Calculated properties

DFT (PBEsol) predicts that monoclinic MoRuCo (space group P21/m) has an average distance from the Ru site to its 12 nearest neighbors of 2.633 Å.

MACE-MPA-0 (machine-learned potential) gives ZnAlNSe (space group R3m) a lowest Γ-point phonon frequency excluding acoustic modes (imaginary reported as negative) of 114.8 cm-1.

HSE06 hybrid DFT predicts that orthorhombic PdPt5B2 (space group Immm) has a near-Fermi-level density of states (DOS, window half-width ≈ 0.2 eV) of 0.357 states/eV per atom.

HSEsol gives orthorhombic V2Al (space group Cmcm) a lowest Γ-point phonon frequency excluding acoustic modes (imaginary reported as negative) of -87.00 cm-1.

r2SCAN meta-GGA predicts that tetragonal YTiZr6Cu4 (space group I4mm) has a ΔH_f of -0.08 eV atom⁻¹.

DFT (PBEsol) predicts that orthorhombic PtAlO4 (space group Cmmm) has a volume of 9.9 A^3/atom.

r2SCAN meta-GGA gives LaInCuTeSe2 (space group Pm) a ΔH_f of -1.00 eV atom⁻¹.

HSE06 hybrid DFT gives orthorhombic TiMoRuIr5 (space group Pmm2) (remark: doubtful: it includes the strain energy of another functional's geometry) a ΔH_f of -0.60 eV atom⁻¹.